Calculated properties

Crystal  Space group  System  Functional  Remark  Highest phonon wavenumber at q = 0 (without LO–TO splitting) [cm^-1]
AgNiPtTa  No. 119  -  PBEsol  without LO-TO splitting  218
Zr2MoAu  P4/mmm  -  HISS  doubtful: differences from other cells or methods may come from unequal k-meshes, smearings or other settings; without LO-TO splitting  240
Be₂Mg₂STe₃  No. 25  -  HSE06  without LO-TO splitting  509
Sr2ScO3Cl  P4/nmm  -1.5% uniaxial strain along [110]  r2SCAN  without LO-TO splitting  656
CdPb₃Te₄  No. 12  -  PBEsol  without LO-TO splitting  111
Al₂Ti  No. 65  +4.5% shear strain between [100] and [001]  EAM (force field)  without LO-TO splitting  416
YTaGe  P4/nmm  -  r2SCAN  without LO-TO splitting  208
LaPd₂TiZn  No. 119  -  SevenNet-l3i5 (machine-learned potential)  without LO-TO splitting  192
Mg₂N₂Zn  No. 139  -  PBEsol  without LO-TO splitting  721
ScIrGa2  Cmcm  -  PET-OMat-S (machine-learned potential)  without LO-TO splitting  222
Rh  No. 166  -  PET-OMat-S (machine-learned potential)  without LO-TO splitting  210
CrHfTi₂  No. 71  -  HSE06  without LO-TO splitting  292
AlAs₃In₄Sb₂  No. 160  +0.75% biaxial strain in the (0001) plane  MACE-MPA-0 (machine-learned potential)  without LO-TO splitting  270
CrNbO₆Sr₂  No. 12  +3% uniaxial strain along [010]  r2SCAN  not the ground state; without LO-TO splitting  817
FeCo2AlC  P4/mmm  +2% biaxial strain in the (100) plane  HSE06  doubtful: the reference from which the result counts may be unsound; without LO-TO splitting  723
InGa3PSb3  Pmm2  -  HSE06  without LO-TO splitting  316